First-principles data

Formula, Symmetry, Method, Remark, Result
Zr2Ni2Rh, P4/mbm, r2SCAN, elastically unstable, stiffness coefficient c11 174 GPa; stiffness coefficient c12 205 GPa; stiffness coefficient c13 144 GPa; stiffness coefficient c33 205 GPa; stiffness coefficient c44 63.2 GPa; stiffness coefficient c66 57.7 GPa
NiVO3, P-1, r²SCAN+U, -, stiffness coefficient c11 356 GPa; stiffness coefficient c12 160 GPa; stiffness coefficient c13 133 GPa; stiffness coefficient c22 299 GPa; stiffness coefficient c23 129 GPa; stiffness coefficient c33 298 GPa
C8H6Cl2O2, P-1, r²SCAN+rVV10, -, stiffness coefficient c24 -0.5 GPa; stiffness coefficient c25 0.2 GPa; stiffness coefficient c26 0.4 GPa; stiffness coefficient c34 3.0 GPa; stiffness coefficient c35 -5.7 GPa; stiffness coefficient c36 0.1 GPa
Ti4VPd, C2/m, r2SCAN, -, stiffness coefficient c46 2.0 GPa
Ta2Te3S, P-1, r²SCAN+rVV10, -, stiffness coefficient c45 -0.3 GPa; stiffness coefficient c46 2.2 GPa; stiffness coefficient c56 -5.5 GPa
Y2MgZrO6, P2_1/c, r2SCAN, -, stiffness coefficient c46 6.7 GPa
Mn2Pd8S, P4/mmm, r2SCAN, -, stiffness coefficient c11 210 GPa; stiffness coefficient c12 139 GPa; stiffness coefficient c13 130 GPa; stiffness coefficient c33 210 GPa; stiffness coefficient c44 48.2 GPa; stiffness coefficient c66 84.7 GPa
LaSc(PO4)2, P-3m1, r2SCAN, -, stiffness coefficient c11 215 GPa; stiffness coefficient c12 105 GPa; stiffness coefficient c13 67.6 GPa; stiffness coefficient c33 183 GPa; stiffness coefficient c44 59.2 GPa; stiffness coefficient c14 28.1 GPa
SiCl2 (silicon dichloride), Pnma, r²SCAN+rVV10, -, stiffness coefficient c11 17.9 GPa; stiffness coefficient c12 6.9 GPa; stiffness coefficient c13 2.0 GPa; stiffness coefficient c22 55.5 GPa; stiffness coefficient c23 3.3 GPa; stiffness coefficient c33 22.2 GPa
NaZnF3, Pnma, r2SCAN, -, stiffness coefficient c11 143 GPa; stiffness coefficient c12 54.1 GPa; stiffness coefficient c13 63.3 GPa; stiffness coefficient c22 130 GPa; stiffness coefficient c23 48.0 GPa; stiffness coefficient c33 113 GPa
C2H6CdCl2N10, P2_1/c, r²SCAN+rVV10, -, stiffness coefficient c46 9.5 GPa
Ta2Pd9Cu, P4/mmm, r2SCAN, -, stiffness coefficient c11 293 GPa; stiffness coefficient c12 160 GPa; stiffness coefficient c13 161 GPa; stiffness coefficient c33 274 GPa; stiffness coefficient c44 109 GPa; stiffness coefficient c66 111 GPa
Mg8Rh2Au, C2/m, r2SCAN, -, stiffness coefficient c44 38.8 GPa; stiffness coefficient c55 12.5 GPa; stiffness coefficient c66 47.4 GPa; stiffness coefficient c15 -16.7 GPa; stiffness coefficient c25 3.3 GPa; stiffness coefficient c35 3.0 GPa
MgMo2Si2, P4/mbm, r2SCAN, -, stiffness coefficient c11 325 GPa; stiffness coefficient c12 105 GPa; stiffness coefficient c13 110 GPa; stiffness coefficient c33 372 GPa; stiffness coefficient c44 125 GPa; stiffness coefficient c66 134 GPa
ordered Ba0.5Ca0.5SnO3, Pmn2_1, r2SCAN, -, stiffness coefficient c11 272 GPa; stiffness coefficient c12 95.5 GPa; stiffness coefficient c13 103 GPa; stiffness coefficient c22 279 GPa; stiffness coefficient c23 96.2 GPa; stiffness coefficient c33 269 GPa
theta-Fe4Al13, C2/m, r2SCAN, -, stiffness coefficient c11 257 GPa; stiffness coefficient c12 82.4 GPa; stiffness coefficient c13 70.1 GPa; stiffness coefficient c22 233 GPa; stiffness coefficient c23 38.1 GPa; stiffness coefficient c33 277 GPa
ZrPtZn3, P2_1/m, r2SCAN, -, stiffness coefficient c11 165 GPa; stiffness coefficient c12 120 GPa; stiffness coefficient c13 91.8 GPa; stiffness coefficient c22 208 GPa; stiffness coefficient c23 98.1 GPa; stiffness coefficient c33 242 GPa
BaV2TeO8, P2_1/c, r2SCAN, -, stiffness coefficient c11 50.4 GPa; stiffness coefficient c12 36.9 GPa; stiffness coefficient c13 22.9 GPa; stiffness coefficient c22 99.7 GPa; stiffness coefficient c23 23.7 GPa; stiffness coefficient c33 71.4 GPa
Pd4AuZn5, P4/mmm, r2SCAN, -, stiffness coefficient c11 215 GPa; stiffness coefficient c12 113 GPa; stiffness coefficient c13 142 GPa; stiffness coefficient c33 169 GPa; stiffness coefficient c44 72.0 GPa; stiffness coefficient c66 52.9 GPa
cavoite (CaV3O7), -, r²SCAN+U, -, stiffness coefficient c11 46.0 GPa; stiffness coefficient c12 48.2 GPa; stiffness coefficient c13 17.2 GPa; stiffness coefficient c22 235 GPa; stiffness coefficient c23 41.0 GPa; stiffness coefficient c33 187 GPa
Fe5Co6Ga, Immm, r2SCAN, -, stiffness coefficient c11 384 GPa; stiffness coefficient c12 150 GPa; stiffness coefficient c13 79.6 GPa; stiffness coefficient c22 308 GPa; stiffness coefficient c23 148 GPa; stiffness coefficient c33 378 GPa
ScCu2Zn2Ga2, C2/m, r2SCAN, -, stiffness coefficient c44 26.9 GPa; stiffness coefficient c55 39.5 GPa; stiffness coefficient c66 66.4 GPa; stiffness coefficient c15 -42.1 GPa; stiffness coefficient c25 18.8 GPa; stiffness coefficient c35 16.1 GPa
Sr2RuInN, P4/mmm, r2SCAN, -, stiffness coefficient c11 115 GPa; stiffness coefficient c12 7.3 GPa; stiffness coefficient c13 41.3 GPa; stiffness coefficient c33 290 GPa; stiffness coefficient c44 42.6 GPa; stiffness coefficient c66 8.5 GPa
LaNiGa2, Cmmm, r2SCAN, -, stiffness coefficient c44 52.3 GPa; stiffness coefficient c55 28.6 GPa; stiffness coefficient c66 59.2 GPa
Sr5Ca2Sn3N2, Cmmm, r2SCAN, -, stiffness coefficient c44 27.7 GPa; stiffness coefficient c55 41.4 GPa; stiffness coefficient c66 39.8 GPa
C8H14O12Sr2, P2_1/c, r²SCAN+rVV10, -, stiffness coefficient c44 16.8 GPa; stiffness coefficient c55 24.6 GPa; stiffness coefficient c66 15.6 GPa; stiffness coefficient c15 -6.0 GPa; stiffness coefficient c25 -12.5 GPa; stiffness coefficient c35 12.5 GPa
Mn3GaC, Pm-3m, r2SCAN, -, stiffness coefficient c11 255 GPa; stiffness coefficient c12 44.5 GPa; stiffness coefficient c44 51.8 GPa
Cr3Al8, C2/m, r2SCAN, -, stiffness coefficient c44 105 GPa; stiffness coefficient c55 72.5 GPa; stiffness coefficient c66 98.7 GPa; stiffness coefficient c15 0.6 GPa; stiffness coefficient c25 -11.1 GPa; stiffness coefficient c35 6.6 GPa
BaSrGa3, Cmcm, r2SCAN, -, stiffness coefficient c44 15.4 GPa; stiffness coefficient c55 24.2 GPa; stiffness coefficient c66 20.3 GPa
EuNi2Si2, I4/mmm, r2SCAN, -, stiffness coefficient c11 206 GPa; stiffness coefficient c12 58.5 GPa; stiffness coefficient c13 80.5 GPa; stiffness coefficient c33 169 GPa; stiffness coefficient c44 81.0 GPa; stiffness coefficient c66 48.0 GPa
PdSb2F12 (palladium(II) hexafluoroantimonate), P-1, r²SCAN+rVV10, -, stiffness coefficient c24 6.1 GPa; stiffness coefficient c25 -0.3 GPa; stiffness coefficient c26 2.0 GPa; stiffness coefficient c34 3.9 GPa; stiffness coefficient c35 -3.1 GPa; stiffness coefficient c36 -3.1 GPa
BaCuIn2Sn, I4mm, r2SCAN, -, stiffness coefficient c11 78.1 GPa; stiffness coefficient c12 28.2 GPa; stiffness coefficient c13 41.0 GPa; stiffness coefficient c33 70.2 GPa; stiffness coefficient c44 33.9 GPa; stiffness coefficient c66 31.9 GPa